crystal & space group & case & theory & remark & calculated widest gap in the density of states around EF [eV] & calculated energy of the lowest unoccupied state relative to the highest occupied state [eV] \\
\hline
tetragonal Sr2CrTaO6 & I4/m & - & GW (G0W0 from r2SCAN) & not the ground state & 3.244 & 3.244 \\
rhombohedral Rb2ScInBr6 & R-3 & - & WC & - & 2.491 & 2.491 \\
rhombohedral YHBrI & R3m & neutral Y interstitial, 28 atoms per supercell & r2SCAN+D3(BJ) & - & 2.469 & 0.355 \\
K2HTiF7 & P21/m & Cl substituting for F (site 2 of 5), 1 in 28 & hybrid DFT (HSE06) & - & 5.362 & 5.362 \\